Calculated properties

| formula | system | functional | remark | effective electron correlation energy (U) [eV] |
|---|---|---|---|---|
| O₂ interstitial in amorphous InGaZnO₄ with a low mass density of 5.24 g cm⁻³ | site next to a void, relaxing at q = 0 to triplet O₂ with no O–metal bonds | HSE06 (relaxed in HSE06) | a learned potential made the glass; not checked against measurements, and a related check on crystals missed; one site in one model | -0.10 |